Relaxed structures from a DFT study of Mn on Ga's site at the Ga core of the perfect 60° dislocation in GaAs (F-43m)

They can include metastable forms and reference structures, such as a clean host or a free molecule. Learned potentials proposed many of the starting structures, and made any amorphous part.

The defect in the dipole's cell (As288Ga287Mn, net moment 4.1 μB), relaxed in r2SCAN:
576
Lattice="18.9511 -19.7375 -0.8986 22.6495 19.7375 0.508 0 0 16.0337" pbc="T T T"
As 24.829 -0.434 -0.232
As 23.001 -3.709 0.01
Ga 18.333 -2.877 -0.007
Ga 25.307 -2.875 0.014
Ga 23.178 -6.173 0.137
As 16.095 -3.75 0.082
As 20.648 -16.86 0.214
Ga 23.026 -16.024 0.208
As 23.191 -13.558 0.236
Ga 25.555 -12.763 0.249
As 25.607 -10.273 0.227
Ga 20.927 -9.453 0.221
As 20.87 -6.991 0.16
As 27.959 -6.918 0.197
Ga 16.267 -6.191 0.222
As 30.342 -3.432 0.16
Ga 16.124 -16.037 0.271
As 16.278 -13.58 0.332
Ga 18.581 -12.741 0.268
As 18.623 -10.284 0.268
Ga 27.954 -9.435 0.263
Ga 30.304 -5.981 0.253
Ga 14.07 -9.477 0.389
As 14.01 -7.054 0.391
Ga 11.642 -3.013 0.413
As 11.136 -0.638 0.383
As 11.786 -10.284 0.518
Ga 32.925 -2.75 0.475
Ga 9.474 -6.367 0.624
As 7.162 -7.049 0.729
As 9.47 -3.984 0.747
As 40.435 -0.435 0.671
As 33.512 -0.311 0.741
Ga 35.918 0.441 0.694
As 36.464 2.869 0.846
Ga 5.17 -2.854 0.879
Ga 32.139 3.983 1.026
Ga 34.446 7.048 0.969
As 5.709 -0.438 1.075
Ga 8.133 0.335 1.068
Ga 1.2 0.441 1.052
As 8.823 2.747 1.137
As 32.131 6.37 1.075
As 29.908 3.11 1.157
As 11.316 6.008 1.246
Ga 27.566 7.071 1.246
Ga 29.814 10.281 1.17
Ga 11.357 3.457 1.263
Ga 13.652 6.933 1.321
As 13.657 9.453 1.266
As 27.524 9.492 1.262
Ga 16.004 10.278 1.345
As 16.066 12.763 1.347
Ga 25.332 13.588 1.343
Ga 25.453 3.737 1.416
As 18.406 6.154 1.405
As 25.317 6.183 1.356
Ga 20.713 6.982 1.403
As 20.67 9.444 1.375
Ga 22.975 10.28 1.353
As 23.029 12.738 1.381
Ga 18.425 13.561 1.397
As 25.505 16.041 1.422
As 14.444 -0.538 1.542
As 16.253 2.838 1.46
As 23.214 2.858 1.506
Ga 18.557 3.688 1.49
As 18.64 16.025 1.465
Ga 21.004 16.863 1.472
As 21.365 -0.439 1.747
Ga 16.675 0.39 1.665
Ga 23.626 0.418 1.729
As 28.28 -0.362 1.769
As 19.512 -3.714 2.021
Ga 21.789 -2.882 1.983
As 26.604 -3.656 2.054
Ga 14.928 -2.923 2.068
Ga 28.96 -2.78 2.097
Ga 30.279 0.897 2.068
Ga 19.537 -16.024 2.225
Ga 22.041 -12.733 2.241
As 22.093 -10.267 2.228
Ga 24.424 -9.452 2.221
As 17.418 -7.011 2.227
As 24.388 -6.976 2.156
Ga 19.697 -6.17 2.156
Ga 26.718 -6.136 2.177
As 17.202 -16.884 2.264
As 19.711 -13.564 2.265
Ga 15.182 -12.729 2.35
As 29.12 -10.313 2.288
Ga 17.484 -9.459 2.277
As 31.478 -6.881 2.295
As 15.199 -10.293 2.379
Ga 12.869 -6.261 2.412
Ga 33.86 -6.119 2.446
As 12.745 -3.848 2.398
Ga 10.639 -9.518 2.545
As 34.023 -3.634 2.512
As 10.612 -7.12 2.602
Ga 36.459 -2.865 2.571
As 36.974 -0.43 2.693
Ga 39.353 0.418 2.681
Ga 6.074 -6.206 2.757
Ga 8.46 -3.091 2.793
Ga 32.583 0.728 2.788
As 6.159 -3.775 2.858
Ga 35.465 3.789 2.867
As 33.174 3.087 2.992
As 35.541 6.213 2.951
As 9.047 -0.724 3.095
As 2.275 -0.415 3.051
Ga 4.65 0.438 3.079
As 5.206 2.865 3.108
Ga 7.654 3.624 3.136
Ga 30.995 7.12 3.101
Ga 28.767 3.9 3.177
As 7.761 6.115 3.159
As 28.719 6.309 3.236
Ga 10.141 6.896 3.23
As 30.964 9.521 3.154
As 12.668 2.71 3.306
As 14.879 6.127 3.35
As 24.115 9.453 3.349
Ga 12.49 10.328 3.251
Ga 26.396 10.302 3.283
As 26.427 12.739 3.331
Ga 13.144 0.24 3.424
As 26.603 2.908 3.428
Ga 14.988 3.642 3.42
As 21.885 6.158 3.413
Ga 17.208 6.968 3.395
Ga 24.165 7.003 3.364
As 17.181 9.444 3.357
Ga 19.51 10.264 3.38
As 19.575 12.73 3.398
Ga 21.903 13.564 3.396
Ga 24.438 16.889 3.444
As 19.767 2.857 3.519
Ga 22.044 3.701 3.494
As 22.107 16.022 3.466
As 17.897 -0.442 3.716
Ga 20.161 0.411 3.71
Ga 27.053 0.489 3.725
As 24.827 -0.435 3.777
As 23.013 -3.707 4.013
Ga 18.33 -2.877 4.001
Ga 25.325 -2.874 4.015
Ga 23.181 -6.172 4.144
As 16.093 -3.751 4.09
As 20.646 -16.86 4.222
Ga 23.025 -16.024 4.216
As 23.19 -13.557 4.245
As 25.608 -10.273 4.235
Ga 20.928 -9.452 4.229
As 20.872 -6.99 4.168
As 27.959 -6.918 4.207
Ga 16.266 -6.192 4.23
As 30.337 -3.436 4.188
Ga 16.122 -16.038 4.281
As 16.277 -13.582 4.34
Ga 25.555 -12.763 4.258
Ga 18.58 -12.742 4.276
As 18.623 -10.285 4.276
Ga 27.956 -9.436 4.273
Ga 30.306 -5.991 4.272
Ga 14.069 -9.48 4.397
As 14.009 -7.056 4.399
Ga 11.642 -3.013 4.422
As 11.136 -0.639 4.392
As 11.785 -10.288 4.526
Ga 32.882 -2.742 4.5
Ga 9.473 -6.366 4.633
As 7.161 -7.048 4.739
As 40.428 -0.436 4.679
Ga 35.914 0.44 4.709
As 9.469 -3.984 4.756
As 33.504 -0.318 4.756
Ga 5.173 -2.855 4.888
As 36.461 2.867 4.854
Ga 32.141 3.967 5.026
Ga 34.445 7.043 4.976
As 5.711 -0.438 5.084
Ga 8.134 0.335 5.077
Ga 1.197 0.44 5.06
As 8.823 2.747 5.146
As 32.132 6.357 5.079
As 29.906 3.104 5.164
Ga 29.813 10.282 5.18
Ga 11.357 3.456 5.271
As 11.316 6.006 5.255
Ga 13.652 6.929 5.331
Ga 27.566 7.069 5.259
As 13.658 9.448 5.278
As 27.523 9.491 5.273
Ga 25.453 3.736 5.427
As 18.407 6.15 5.413
As 25.316 6.182 5.366
Ga 20.713 6.98 5.412
As 20.672 9.442 5.384
Ga 16.004 10.273 5.353
Ga 22.976 10.279 5.361
As 23.031 12.736 5.39
As 16.066 12.759 5.357
Ga 18.426 13.557 5.404
Ga 25.334 13.587 5.351
As 25.51 16.04 5.432
As 16.252 2.837 5.468
As 23.214 2.857 5.514
Ga 18.557 3.686 5.498
As 18.628 16.022 5.471
Ga 21 16.862 5.477
As 14.444 -0.539 5.551
Ga 16.674 0.39 5.673
Ga 23.625 0.417 5.74
As 21.364 -0.44 5.754
As 28.277 -0.367 5.783
As 19.511 -3.715 6.025
Ga 21.789 -2.882 5.984
As 26.602 -3.658 6.064
Ga 14.928 -2.924 6.076
Ga 28.957 -2.783 6.132
Ga 30.276 0.892 6.079
Ga 19.535 -16.025 6.233
Ga 22.04 -12.734 6.249
As 22.092 -10.268 6.236
Ga 24.423 -9.453 6.229
As 17.417 -7.012 6.234
As 24.387 -6.977 6.164
Ga 19.696 -6.171 6.162
Ga 26.717 -6.138 6.188
As 17.199 -16.885 6.274
As 19.71 -13.565 6.274
As 29.119 -10.315 6.298
Ga 17.483 -9.46 6.285
As 31.477 -6.885 6.311
Ga 15.181 -12.73 6.358
As 15.199 -10.295 6.386
Ga 12.869 -6.263 6.42
As 12.745 -3.85 6.406
Ga 33.859 -6.123 6.457
As 34.017 -3.639 6.505
Ga 10.638 -9.52 6.552
As 10.612 -7.122 6.609
Ga 36.453 -2.867 6.581
As 36.967 -0.431 6.707
Ga 39.348 0.417 6.692
Ga 6.073 -6.206 6.766
Ga 8.46 -3.091 6.803
Ga 32.576 0.722 6.811
As 6.16 -3.775 6.868
Ga 35.464 3.786 6.878
As 33.174 3.082 6.999
As 35.54 6.211 6.959
As 9.047 -0.724 7.103
As 2.273 -0.415 7.058
Ga 4.649 0.438 7.086
As 5.205 2.865 7.116
Ga 7.653 3.624 7.145
Ga 30.996 7.114 7.105
Ga 28.771 3.89 7.192
As 7.76 6.114 7.168
As 28.721 6.301 7.246
Ga 10.14 6.895 7.238
As 30.964 9.516 7.161
As 12.668 2.709 7.314
Ga 12.49 10.324 7.262
Ga 26.395 10.303 7.292
As 26.427 12.74 7.34
Ga 13.144 0.24 7.433
As 26.603 2.905 7.438
Ga 14.988 3.64 7.429
As 14.879 6.125 7.36
As 21.884 6.157 7.422
Ga 17.208 6.965 7.403
Ga 24.164 7.003 7.373
As 17.182 9.44 7.364
As 24.114 9.453 7.359
Ga 19.51 10.263 7.387
As 19.575 12.729 7.406
Ga 21.903 13.563 7.403
Ga 24.436 16.888 7.45
As 19.767 2.857 7.529
Ga 22.044 3.7 7.503
As 22.105 16.022 7.47
As 17.897 -0.443 7.725
Ga 20.16 0.41 7.718
Ga 27.055 0.486 7.743
As 24.826 -0.435 7.785
As 23 -3.711 8.016
Ga 18.332 -2.878 8.008
Ga 25.305 -2.877 8.016
Ga 23.176 -6.175 8.15
As 16.094 -3.751 8.098
As 20.645 -16.861 8.23
Ga 23.024 -16.026 8.224
As 25.606 -10.275 8.244
Ga 20.926 -9.454 8.237
As 20.868 -6.993 8.175
As 27.956 -6.922 8.216
Ga 16.266 -6.192 8.238
As 30.332 -3.438 8.208
Ga 16.121 -16.038 8.292
As 16.276 -13.582 8.349
As 23.189 -13.559 8.253
Ga 25.553 -12.765 8.266
Ga 18.579 -12.742 8.285
As 18.622 -10.285 8.284
Ga 27.953 -9.438 8.283
Ga 30.301 -5.988 8.286
Ga 14.069 -9.48 8.405
As 14.01 -7.057 8.407
Ga 11.643 -3.014 8.431
As 11.137 -0.64 8.401
As 11.784 -10.288 8.533
Ga 32.913 -2.768 8.53
Ga 9.474 -6.367 8.641
As 7.161 -7.049 8.746
As 40.428 -0.437 8.686
Ga 35.908 0.438 8.729
As 9.47 -3.985 8.765
As 33.501 -0.324 8.776
Ga 5.17 -2.855 8.897
As 36.461 2.866 8.864
Ga 32.138 3.965 9.031
Ga 34.444 7.042 8.983
As 5.709 -0.439 9.092
Ga 8.133 0.334 9.085
Ga 1.196 0.439 9.067
As 32.131 6.355 9.086
As 8.822 2.746 9.154
As 29.912 3.081 9.176
Ga 29.814 10.281 9.186
Ga 11.357 3.456 9.28
As 11.315 6.005 9.264
Ga 13.651 6.929 9.34
Ga 27.565 7.07 9.265
As 13.657 9.448 9.288
As 27.523 9.491 9.28
Ga 25.452 3.736 9.436
As 18.406 6.153 9.424
As 25.316 6.183 9.374
Ga 20.713 6.982 9.421
As 20.67 9.443 9.393
Ga 16.005 10.269 9.358
Ga 22.974 10.28 9.37
As 16.068 12.749 9.361
As 23.029 12.737 9.399
Ga 18.424 13.56 9.41
Ga 25.332 13.588 9.36
As 25.505 16.04 9.441
As 16.253 2.837 9.477
As 23.214 2.856 9.523
Ga 18.557 3.687 9.508
As 18.63 16.024 9.478
Ga 20.997 16.861 9.482
As 14.444 -0.539 9.559
Ga 16.675 0.389 9.682
Ga 23.624 0.416 9.748
As 21.363 -0.44 9.763
As 28.283 -0.373 9.791
As 19.512 -3.715 10.034
Ga 21.789 -2.883 9.994
As 26.563 -3.669 10.057
Ga 14.929 -2.924 10.084
Ga 28.902 -2.811 10.134
Ga 30.294 0.871 10.121
Ga 19.534 -16.026 10.241
As 22.089 -10.271 10.244
Ga 24.419 -9.458 10.237
As 17.418 -7.012 10.243
As 24.377 -6.984 10.17
Ga 19.696 -6.171 10.172
Ga 26.703 -6.146 10.193
As 17.201 -16.887 10.282
As 19.709 -13.566 10.282
Ga 22.038 -12.736 10.257
As 29.119 -10.316 10.306
Ga 17.484 -9.459 10.293
As 31.479 -6.878 10.32
Ga 15.183 -12.729 10.367
As 15.199 -10.293 10.395
Ga 12.87 -6.262 10.429
Ga 33.867 -6.097 10.448
As 12.746 -3.849 10.414
As 34.011 -3.64 10.542
Ga 10.639 -9.52 10.56
As 10.613 -7.121 10.618
Ga 36.42 -2.879 10.578
As 36.969 -0.437 10.719
Ga 39.342 0.413 10.697
Ga 6.073 -6.206 10.774
Ga 8.46 -3.091 10.81
As 6.159 -3.776 10.876
Ga 32.606 0.721 10.855
Ga 35.463 3.792 10.886
As 33.173 3.093 11.006
As 35.541 6.216 10.968
As 9.047 -0.724 11.111
As 2.271 -0.415 11.066
Ga 4.647 0.437 11.094
As 5.204 2.864 11.124
Ga 30.996 7.115 11.112
Ga 7.652 3.623 11.153
Ga 28.773 3.892 11.192
As 7.76 6.114 11.176
Ga 10.139 6.896 11.246
As 30.965 9.517 11.168
As 12.668 2.71 11.323
As 28.721 6.302 11.25
Ga 12.488 10.335 11.269
Ga 26.395 10.303 11.299
As 26.426 12.74 11.348
Ga 13.145 0.24 11.441
As 26.605 2.906 11.444
Ga 14.988 3.642 11.438
As 14.879 6.127 11.369
As 21.884 6.158 11.43
Ga 17.207 6.972 11.413
Ga 24.164 7.004 11.381
As 17.179 9.448 11.377
As 24.114 9.454 11.367
Ga 19.507 10.268 11.396
As 19.571 12.733 11.415
Ga 21.898 13.565 11.412
As 19.767 2.858 11.537
Ga 22.044 3.701 11.511
As 22.098 16.024 11.48
Ga 24.431 16.889 11.459
As 17.897 -0.443 11.734
Ga 20.161 0.41 11.727
Ga 27.055 0.486 11.741
As 24.826 -0.436 11.793
As 23.002 -3.71 12.03
Ga 18.333 -2.877 12.017
Ga 25.308 -2.878 12.03
As 16.095 -3.75 12.107
As 20.644 -16.862 12.238
Ga 23.023 -16.027 12.232
Ga 20.927 -9.453 12.246
As 20.869 -6.992 12.185
As 27.937 -6.94 12.222
Ga 16.267 -6.192 12.247
Ga 23.176 -6.174 12.161
As 30.24 -3.46 12.171
Ga 16.131 -16.028 12.299
As 23.187 -13.561 12.261
Ga 25.55 -12.769 12.275
Ga 18.583 -12.739 12.293
As 18.624 -10.283 12.293
As 25.599 -10.282 12.252
Ga 27.943 -9.447 12.29
Ga 30.262 -5.982 12.277
As 16.282 -13.574 12.358
Ga 14.07 -9.479 12.414
As 14.01 -7.055 12.416
Ga 11.643 -3.013 12.439
As 11.136 -0.639 12.408
As 11.785 -10.286 12.542
Mn 32.741 -2.704 12.518
Ga 9.474 -6.367 12.649
As 40.426 -0.437 12.693
Ga 35.922 0.476 12.734
As 7.162 -7.049 12.754
As 9.47 -3.984 12.773
As 33.58 -0.3 12.812
Ga 5.17 -2.855 12.904
As 36.476 2.89 12.874
Ga 32.14 3.972 13.042
Ga 34.445 7.045 12.993
As 5.708 -0.438 13.1
Ga 8.132 0.335 13.093
Ga 1.193 0.439 13.075
As 32.131 6.362 13.095
As 8.822 2.747 13.162
As 29.909 3.098 13.18
Ga 29.814 10.281 13.194
Ga 11.357 3.458 13.288
As 11.316 6.008 13.272
Ga 13.651 6.934 13.348
Ga 27.567 7.07 13.271
As 13.658 9.454 13.294
As 27.524 9.491 13.287
Ga 25.454 3.737 13.441
As 18.406 6.154 13.431
As 25.317 6.183 13.382
Ga 20.713 6.983 13.429
As 20.669 9.445 13.401
Ga 16.001 10.289 13.371
Ga 22.973 10.281 13.378
As 23.028 12.738 13.407
As 16.059 12.773 13.374
Ga 18.417 13.566 13.421
Ga 25.331 13.588 13.368
As 25.505 16.041 13.448
As 16.253 2.838 13.486
As 23.215 2.857 13.531
Ga 18.557 3.688 13.516
As 18.616 16.029 13.485
Ga 20.985 16.861 13.492
As 14.444 -0.538 13.568
Ga 16.675 0.39 13.691
As 21.364 -0.44 13.772
As 28.287 -0.367 13.791
Ga 23.625 0.416 13.755
As 19.512 -3.714 14.045
Ga 21.79 -2.882 14.006
As 26.567 -3.665 14.088
Ga 14.929 -2.923 14.093
Ga 28.911 -2.803 14.113
Ga 30.303 0.878 14.083
Ga 24.42 -9.456 14.247
As 24.38 -6.982 14.182
Ga 19.697 -6.17 14.181
Ga 26.707 -6.144 14.203
As 17.205 -16.884 14.29
Ga 19.538 -16.024 14.251
As 19.711 -13.565 14.291
Ga 22.04 -12.735 14.267
As 22.09 -10.27 14.253
As 29.121 -10.312 14.312
Ga 17.485 -9.457 14.302
As 17.419 -7.01 14.252
As 31.479 -6.866 14.311
Ga 15.185 -12.725 14.376
As 15.201 -10.29 14.404
Ga 12.87 -6.261 14.437
As 12.746 -3.848 14.423
Ga 33.865 -6.074 14.478
As 34.04 -3.603 14.51
Ga 10.639 -9.519 14.569
As 10.613 -7.12 14.626
Ga 36.443 -2.871 14.61
As 36.985 -0.431 14.718
Ga 39.353 0.416 14.71
Ga 6.073 -6.206 14.782
Ga 8.46 -3.091 14.818
Ga 32.616 0.758 14.802
As 6.159 -3.775 14.883
Ga 35.466 3.799 14.897
As 33.172 3.115 15.028
As 35.544 6.221 14.978
As 9.047 -0.724 15.119
As 2.271 -0.415 15.074
Ga 4.648 0.438 15.103
As 5.205 2.865 15.133
Ga 30.997 7.117 15.122
Ga 7.653 3.624 15.162
Ga 28.771 3.895 15.198
As 7.761 6.115 15.185
As 30.965 9.518 15.177
As 12.668 2.71 15.331
As 28.721 6.305 15.259
Ga 10.141 6.899 15.255
Ga 12.49 10.344 15.274
Ga 26.395 10.303 15.307
Ga 13.144 0.241 15.45
Ga 14.988 3.642 15.446
As 14.879 6.128 15.376
As 21.884 6.158 15.438
Ga 17.207 6.972 15.42
Ga 24.165 7.004 15.389
As 17.179 9.449 15.382
As 24.114 9.454 15.375
Ga 19.508 10.268 15.405
As 19.571 12.734 15.422
As 26.426 12.74 15.356
Ga 21.899 13.566 15.421
As 19.768 2.858 15.545
As 26.604 2.907 15.452
Ga 22.045 3.702 15.519
As 22.099 16.025 15.486
Ga 24.431 16.889 15.467
As 17.898 -0.442 15.742
Ga 20.161 0.411 15.736
Ga 27.057 0.488 15.742
